| crystal | space group | system | theory | remark | result | experiment |
|---|---|---|---|---|---|---|
| cubic LAO | - | +3% strain applied along the [110] axis | WC | - | hole mass (harmonic mean over directions) 0.930 m_e | - |
| zircon gadolinium vanadate | - | +1% (110) biaxial strain | LAK | - | hole mass (harmonic mean over directions) 5.290 m_e; largest spin moment on one atom 6.702 μB | - |
| ZrSiO4 | Cmmm | at 6 GPa | PBE | - | hole mass (harmonic mean over directions) 1.714 m_e | - |
| Ge₂TeSe | Pmc2₁ | - | rev-vdW-DF2 | - | hole mass (harmonic mean over directions) 0.290 m_e | - |
| lead tin oxide (PbSn₃O₄) | Cm | P = 0.5 GPa | GLLB-SC | - | hole mass (harmonic mean over directions) 1.866 m_e | - |
| zinc-blende gallium(III) phosphide | F4̄3m | +2% uniaxial deformation along [110], cell otherwise fixed | LDA | - | hole mass (harmonic mean over directions) 0.203 m_e; energy relative to the unstrained cell 4.065 meV/atom; uniaxial stress, positive in tension 3.213 GPa | unstrained GaP (F-43m): hole mass = 0.5 m_e (mean value) |
| Ga₅P₄As | R3m | - | PBE | - | hole mass (harmonic mean over directions) 0.199 m_e | - |
| indium gallium aluminum nitride (InGa₃Al₂N₆) | P3m1 | - | PBEsol | - | hole mass (harmonic mean over directions) 0.631 m_e | - |
| Al₂AsSb | P3m1 | +2% strain applied along the [0001] axis | PBE+D3(BJ) | - | hole mass (harmonic mean over directions) 0.219 m_e; energy relative to the unstrained cell 3.741 meV/atom; uniaxial stress, positive in tension 2.321 GPa | - |
| corundum-type Mg₄Ta₂O₉ | - | - | r2SCAN | doubtful | hole mass (harmonic mean over directions) 2.757 m_e | - |
| Mg₂GeSiO₆ | Cc | - | PBE | - | hole mass (harmonic mean over directions) 4.075 m_e | - |
| SnSi₄C₅ | P3m1 | under +1.12% shear between [11̄00] and [112̄0] | GFN1-xTB (tight binding) | - | hole mass (harmonic mean over directions) 1.288 m_e; energy relative to the unstrained cell 0.627 meV/atom; shear stress 1.539 GPa | - |
| rubidium lutetium silver iodide (Rb₂LuAgI₆) | Fm3̄m | same cell size and shape as K₂LuAgI₆ | PBE+D3 | - | hole mass (harmonic mean over directions) 0.471 m_e | - |
| hexagonal boron nitride | - | P = 2 GPa | PBE | doubtful | hole mass (harmonic mean over directions) 0.895 m_e | - |
| ScAlZrO5 | Amm2 | at 6 GPa | MS2 | doubtful | hole mass (harmonic mean over directions) 1.658 m_e | - |
| GeSiO4 | C2/m | at 3 GPa | vdW-DF-cx | - | hole mass (harmonic mean over directions) 1.265 m_e | - |